Computed values

GGA-PBEsol gives CaCuGaAl2 (I4mm) a softest optical mode frequency at q = 0 (negative if unstable) of 125.4 cm^-1, a ρ_ab (phonon-limited, 300 K) of 9.105 micro-ohm cm, a phonon resistivity ρ_ph parallel to c at T = 300 K of 9.074 micro-ohm cm, an electron-phonon interaction constant lambda of 0.286 and a conduction-electron mean free path at 300 K of 14.19 nm. PET-OMAD-S (machine-learned potential) gives Sc2Se3 (R-3c) an elastic stiffness constant C44 of 39.42 GPa, a Poisson's ratio (Hill) of 0.303, a speed of sound (longitudinal, polycrystalline) of 4.829 km s⁻¹, a polycrystalline shear wave velocity of 2.567 km s⁻¹ and a θ_D from elastic constants of 297.9 K. HSE06 hybrid DFT predicts that NbGaN2 (P3m1) (remark: without LO-TO splitting) has a highest Γ-point phonon frequency of 634 cm^-1. r2SCAN meta-GGA gives Ti6TaAlC4 (P-6m2) a lattice parameter a of 3.045 angstrom, a lattice parameter c of 19.14 angstrom, a ρ_calc of 5.870 g/cm3 and an average distance from each atom to its closest neighbor of 2.240 angstrom. DFT-LDA gives ScAl4P5 (I-4) a formation energy of -0.6 eV atom⁻¹. Experiment gives unstrained Hf3Si2 (U3Si2 type, P4/mbm) a = 7, c = 3.671 Å and a density of 10.92 g/cm³. r2SCAN meta-GGA predicts that Hf3Si2 (P4/mbm) (biaxially strained by -1% in the (001) plane) has a lattice parameter a of 6.929 angstrom, a lattice parameter c of 3.691 angstrom, a ρ_calc of 11.09 g/cm3, an average distance from each atom to its closest neighbor of 2.603 angstrom, a minimum first-shell coordination distance d_min of Si of 2.423 angstrom and a longest Si bond length in the first coordination shell of 2.786 angstrom. optB88-vdW predicts that Ti3Ru2Zn (P4/mmm) has a calculated E_gap of 0.0 eV. PBE0 predicts that LiCuHgSnS4 (I-4) has a calculated direct band gap of 2.152 eV.